Computed values

Crystal	Method	Remark	Log10 of the forward rate constant in s⁻¹ (200 °C)	Log10 of the forward rate constant in s⁻¹ (300 °C)	Log10 of the forward rate constant in s⁻¹ (400 °C)	Log10 of the backward rate constant in s⁻¹ (300 °C, per site at unit coverages)
reaction IrO(Cp)* → Ir(Cp)* + O* on Ir(211)	harmonic transition-state theory on r2SCAN+rVV10//rev-vdW-DF2	the same calculation in rev-vdW-DF2 missed its lab check on barriers	8.7	9.4	9.9	1.4